compound & system & method & remark & result \\
\hline
O/TiN(111) (1 ML in bulk-continuation N sites, 1/3 of the O present as OH) & B atom (bonded to 3 Cl, and to O of the surface) of intact adsorbed BCl3, coverage 1.08 per nm² & RPBE ΔSCF on r2SCAN+rVV10 geometries & not checked against measurements; an idealized termination & shift in B 1s core ionisation energy (binding energy plus adsorbate-free surface work function) relative to boron attached to 3 Cl in BCl$_{3}$ gas -3.48 eV \\
hydroxylated m-ZrO$_{2}$($\bar{1}$11) surface (4.5 bridging OH/nm²) & reaction C4H9O2* + H2 → C4H10O2 + H* at a full inhibitor layer of butanal (bound by butanal + H* → C4H9O*; 3.0 per nm²), 1.33 nm² cell, gas at 10 Pa & transition-state theory on HSE06-D3(BJ)//r2SCAN+rVV10 & r2SCAN+rVV10 missed its lab check on layers' densities and losses; the reference surface relaxed to a lower form & log10 of the net turnover frequency in s⁻¹ at 150 °C, neglecting competing reactions -22.6; log10 of the net turnover frequency in s⁻¹ at 250 °C, neglecting competing reactions -16.7; log10 of the net turnover frequency in s⁻¹ at 350 °C, neglecting competing reactions -12.7; log10 of the net turnover frequency in s⁻¹ at 450 °C, neglecting competing reactions -9.9 \\
the gas-phase dissociative ionization e⁻ + CF3SO3H → CF3SO3 + H⁺ + 2 e⁻ & parent molecule: trifluoromethanesulfonic acid & r2SCAN-D4//ωB97X-D3(BJ) & not checked against measurements & thermodynamic threshold energy at 0 K 17.87 eV \\
gaseous Zr(OH) & name: hydroxozirconium & r2SCAN-D4//ωB97X-D3(BJ) & not checked against measurements & vertical ionization potential 6.02 eV; IE_ad 6.00 eV; VEA 0.47 eV; electron affinity (adiabatic) 0.61 eV; vertical detachment energy (VDE) of the anion 0.72 eV \\
the gas-phase dissociation SeMeCl → SeCl + CH3 & - & PBE0-D3(BJ)//ωB97X-D3(BJ) & not checked against measurements & bond dissociation energy (BDE) at 0 K 2.58 eV \\
reaction Ni(acac)2* + H* → Ni(acac)* + Hacac* on Si-terminated NiSi2(111) & Hacac: acetylacetone (enol), acac: acetylacetonate & rev-vdW-DF2 & this method puts whole depositions too far uphill & Δ$_{r}$E for separately adsorbed species -1.50 eV \\
gaseous CoCp(CO)(NH3) & name: ammine(carbonyl)(cyclopentadienyl)cobalt & ωB97X-D3(BJ) & a ground state's spin is unsure & Hirshfeld ρ$_{s}$(CO ligand) -0.08; integrated Hirshfeld spin density on the NH₃ ligand 0.06 \\
SiBr$_{4}$ on the 0.25 ML fcc-O (2×2) precovered Ir(111) surface & coverage 0.98 per nm², intact & r2SCAN+rVV10 & at best metastable, as a reacted form is lower in r2SCAN+rVV10 & surface distortion energy 0.93 eV; E$_{def}$(adsorbate) 3.81 eV; interaction energy of the strained adsorbate and surface in the distortion/interaction analysis -6.51 eV; adsorption energy contribution from nonlocal vdW correlation -0.94 eV; change in zero-point energy upon adsorption 0.01 eV; highest harmonic wavenumber of the adsorbate 638 cm^-1 \\
Si$_{0.5}$Ge$_{0.5}$(100)-(2×1) with one F per dimer atom & etch step F2(g) → F (on a further Ge and a further Ge) + F (on its neighbour Si), with the surface's Ge-Ge parted (the first reaction of F2 near the Ge-Si back bond of (*Si)2GeF2; once the site has reacted with 1 F2), at a site where one Ge atom starts bonded to F at 1.72, F at 1.77, Si at 2.39, Si at 2.40 Å, 1.22 nm² cell & transition-state theory on rev-vdW-DF2//r2SCAN+rVV10 & r2SCAN+rVV10 missed its lab check on barriers; another bond may react more easily; one random arrangement of the alloy; the saddle may be that of another motion & log10 of the rate per empty site in s⁻¹ for gas-phase reactant at 1 Torr crossing the barrier at 25 °C 4.3; log10 of the rate per empty site in s⁻¹ for gas-phase reactant at 1 Torr crossing the barrier at 250 °C 3.8; log10 of the rate per empty site in s⁻¹ for gas-phase reactant at 1 Torr crossing the barrier at 600 °C 3.7 \\
unimolecular gas-phase decomposition of WF$_{5}$(OH) to WF$_{5}$ + OH & - & PBE0-D3(BJ)//ωB97X-D3(BJ) & not checked against measurements & bond dissociation energy (BDE) at 0 K 4.06 eV \\
amorphous In-Ga-Zn oxide (In:Ga:Zn = 3:1:1) & O atom (bonded to 2 In, 1 Ga and 1 Zn; 3.80 Å from the defect) at interstitial H (charge -1; as H on metal; nearest metals In at 1.7 Å, In at 2.1 Å, In at 3.1 Å, In at 3.5 Å and Ga at 4.0 Å) & LAK on r2SCAN geometries & such values missed their lab check; a learned potential made the glass; usually not the lowest form at this charge; includes a lasting rearrangement of the glass & electric quadrupole coupling constant C_Q of the O-17 nucleus -2.43 MHz \\
cubic rocksalt (B1) GaN with 8.33% indium substitution on the cation sublattice & stress-free, one quasi-random Ga44In4N48 cell & r2SCAN+rVV10 & - & mean Ga charge state from Bader partitioning, positive for electron loss 1.75 e; mean In charge state from Bader partitioning, positive for electron loss 1.75 e; mean N charge state from Bader partitioning, positive for electron loss -1.75 e \\